Crystal  Space group  Case  Method  Remark  E_surf [J/m²]
YScCS  R3m  (11-20)-oriented surface, 7.1 Å slab  DFT (PBEsol)  -  1.67
La2CoSi  R3m  (11-20)-oriented surface, 8.1 Å slab  hybrid DFT (HSE06)  doubtful: it includes the strain energy of another functional's geometry  0.94
Hf2Au8Zn  Immm  (001)-oriented surface, 12.7 Å slab  PET-OMat-S (machine-learned potential)  -  1.19
V3Cr4  R3m  (11-20)-oriented surface, 4.0 Å slab  r²SCAN+rVV10  doubtful: it includes the strain energy of another functional's geometry  3.49
NbRu5  Cmmm  (100)-oriented surface, 7.6 Å slab  DFT (r2SCAN)  -  3.10
CdZn4Te5  Cm  (010)-oriented surface, 4.3 Å slab  r²SCAN+D4  -  0.33
La5FeAg2  Pbam  (010)-oriented surface, 12.2 Å slab  PET-OMat-S (machine-learned potential)  -  0.52
Ru2Co2NiAl5  R-3m  (11-20)-oriented surface, 6.1 Å slab  DFT (PBEsol)  -  2.43
BaMgAsH  P4/nmm  (101)-oriented surface, 11.9 Å slab  DFT (r2SCAN)  -  0.72
NpAl4  Imma  (100)-oriented surface, 8.8 Å slab  PET-OMat-S (machine-learned potential)  not the ground state  1.14
W2Mo  I4/mmm  (101) surface, 11.9 Å film  DFT (LDA)  doubtful: it includes the strain energy of another functional's geometry  4.01
D024 ZrPt3  P63/mmc  (0001)-oriented surface, 20.8 Å slab  DFT (PBEsol)  -  2.12
BeHgS2  Pna21  (100)-oriented surface, 6.4 Å slab  MACE-MPA-0 (machine-learned potential)  -  0.26
VNbO4  Cmm2  (100)-oriented surface, 6.6 Å slab  PET-OMat-S (machine-learned potential)  -  0.95
In2GaP2As  P-3m1  (10-10) surface, 9.9 Å film  HSEsol  doubtful: it includes the strain energy of another functional's geometry  0.25
Ti2Al  Pnma  (010)-oriented surface, 9.0 Å slab  r²SCAN+D3(BJ)  -  2.45